Computed values

crystal, case, functional, remark, result
amorphous SiO2 surface bearing 4.1 OH groups per nm², "reaction O-H* + MoO2Cl2 → O-MoO2Cl* + HCl at a full inhibitor layer of pivalic acid (bound by tBuCOOH + OH* → C5H9O2* + H2O; 2.8 per nm²), less one molecule per cell,, 1.45 nm² cell", r2SCAN+rVV10, not checked against measurements; one patch of a glass that a learned potential made; the slab has a lower form, "transition-state energy relative to the separated reactants 0.02 eV; ΔE‡ (from the adsorbed state) 0.68 eV; ΔE_rxn (separated reactants → adsorbed products) -0.24 eV; reaction energy including product desorption, relative to the separated reactants -0.13 eV"
bare Ru(0001), "reaction MoCl5 → MoCl4* + Cl* at a full inhibitor layer of aniline (bound by aniline → C6H6N* + ½ H2; 1.9 per nm²), 1.57 nm² cell", r2SCAN+rVV10, "not checked against measurements; an unconfirmed saddle; the inhibitors move aside, over an unknown barrier", "transition-state energy relative to the separated reactants -4.42 eV; inhibitor-induced shift in transition-state energy (inhibited minus uninhibited surface, each at its best site) 1.40 eV"
amorphous Si3N4 with 4.3 NH2 and 4.3 NH per nm², "reaction [C2H4S2]H* + MoCl5 → [C2H4S2]MoCl4* + HCl at a full inhibitor layer of 1,2-ethanedithiol (bound by ethanedithiol + NH2* → C2H5S2* + NH3; 3.4 per nm²), 1.16 nm² cell", r2SCAN+rVV10, not checked against measurements; its edge-sharing tetrahedra may be unusually reactive; one patch of a glass that a learned potential made; the reference layer relaxed to a lower form; the slab has a lower form, "transition-state energy relative to the separated reactants -0.34 eV; ΔE‡ (from the adsorbed state) 0.73 eV; ΔE_rxn (separated reactants → adsorbed products) -0.98 eV; reaction energy including product desorption, relative to the separated reactants -0.56 eV"
amorphous Al2O3 surface bearing 7.2 OH groups per nm², "reaction O-H* + MoO2Cl2 → O-MoO2Cl* + HCl at a full inhibitor layer of acetylacetone (enol) (bound by Hacac + OH* → C5H7O2* + H2O; 3.6 per nm²), 1.11 nm² cell", r2SCAN+rVV10, not checked against measurements; one patch of a glass that a learned potential made; the slab has a lower form, "transition-state energy relative to the separated reactants 0.79 eV; ΔE‡ (from the adsorbed state) 1.20 eV; ΔE_rxn (separated reactants → adsorbed products) 0.49 eV; reaction energy including product desorption, relative to the separated reactants 0.87 eV"
amorphous HfO2 with 6.7 OH per nm², "reaction [C4H9S]* + HfCp2Me2 → Me* + [C4H9S]Hf(C5H5)2Me (HfCp2Me2 = bis(cyclopentadienyl)dimethylhafnium) at a full inhibitor layer of butanethiol (bound by BuSH + OH* → C4H9S* + H2O; 3.3 per nm²), 1.19 nm² cell", optB88-vdW//r2SCAN+rVV10, not checked against measurements; an unconfirmed saddle; one patch of a glass that a learned potential made, transition-state energy relative to the separated reactants 0.29 eV; ΔE‡ (from the adsorbed state) 1.22 eV
TiN(100) (clean surface), "reaction [C5H7O2]* + Mo(NtBu)2(NMe2)2 → NMe2* + [C5H7O2]Mo(NtBu)2(NMe2)* (Mo(NtBu)2(NMe2)2 = bis(tert-butylimido)bis(dimethylamido)molybdenum) at a full inhibitor layer of acetylacetone (enol) (bound by Hacac → C5H7O2* + ½ H2; 3.4 per nm²), less one molecule per cell,, 1.78 nm² cell", optB88-vdW//r2SCAN+rVV10, not checked against measurements; an unconfirmed saddle, transition-state energy relative to the separated reactants 1.95 eV; ΔE‡ (from the adsorbed state) 2.95 eV